{"formula": "WCl₅ adsorption complex on clean W(110)", "case": "coverage 0.88 per nm², reacted: split into WCl3 (on W) and 2 × Cl (on W), 2 W-Cl bonds opened", "xc": "rev-vdW-DF2", "remark": "the same calculation in r2SCAN+rVV10 missed its lab check; other products may be lower", "reactive adsorption energy from the gas (negative if exothermic) [eV]": -6.64}
{"formula": "amorphous SiO₂ (4.1 OH/nm²)", "case": "etch step (*O)2SiF(OH) + HF(g) + H2O(g) → (*O)2SiF2 + H2O(g) + H2O(g) (HF replacing OH, with H2O as the proton's relay), four-coordinate silicon site, initial bond distances 1.59 Å to fluorine and 1.59, 1.61 and 1.63 Å to oxygen, 1.45 nm² cell", "xc": "rev-vdW-DF2//r2SCAN+rVV10", "remark": "r2SCAN+rVV10 missed its lab check on barriers; one patch of a glass that a learned potential made; one site of one small amorphous model; the products lie above the transition state; the reference surface relaxed to a lower form; the saddle covers only part of the step; the surface is metastable, as it has a lower form", "activation energy Ea, referenced to the adsorbed state [eV]": 0.56, "energy of the TS referenced to the separated reactants [eV]": -0.68, "effective barrier including desorption, defined as the largest rise from any state to a later state [eV]": 1.05}
{"formula": "Ru(0001) with one Ru atom 4.2 Å below the surface replaced by Cu", "xc": "rev-vdW-DF2", "vertical position of Cu above the clean surface's outermost atoms [Å]": -4.22, "off-center displacement of Cu [Å]": 0.03, "distance between Cu and the closest Ru atom [Å]": 2.66, "Bader charge on Cu [e]": 0.05, "largest atomic displacement in the host lattice [Å]": 0.03}
{"formula": "hydroxylated (1̄11) face of monoclinic-phase HfO₂ bearing 2.3 terminal and 2.3 bridging OH groups per square nanometer", "case": "C atom (in CH3O3S; bonded to 3 H and S) of the adsorbed product of the step OH* + MeSO3H → O3SMe* + H2O, adsorption density 0.76 nm⁻²", "xc": "PBEsol ΔSCF on r2SCAN+rVV10 geometries", "remark": "not checked against measurements; the product may have lower forms", "shift in carbon 1s binding energy from that of carbon bonded to 3 H and S in methanesulphonic acid vapour [eV]": -0.89}